r2SCAN+D3(BJ) predicts that ZrTe$_2$S$_6$ (No. 12) has a shortest bond length from Zr to its first coordination sphere of 2.569 Å and a longest Zr bond length in the first coordination shell of 2.589 Å.

HSE03 gives W$_3$Al$_5$ (No. 47) (lattice fixed to that of Nb$_3$Al$_5$) a DOS near E$_F$ (about ±0.2 eV) of 0.578 states/eV per atom.